interstitial H near the interface of SiO2 on relaxed Si0.25Ge0.75(001), on the a-SiO2 side, 2.8 Å from interface 2, bonds: 1 Ge at charge +1, 1 H at charge -1
functional: hybrid DFT (HSE06)
remark: one site in one model; the defect moves or rebonds away from this site; this method missed its lab check
energy of the 0/-1 transition level relative to the valence-band edge of Si0.25Ge0.75: 0.26 eV
E_c − E(0/-1), Si0.25Ge0.75: 0.57 eV
ε(0/-1) − E_VBM, a-SiO2: 4.65 eV
E_C − E_t (0/-1, a-SiO2): 2.83 eV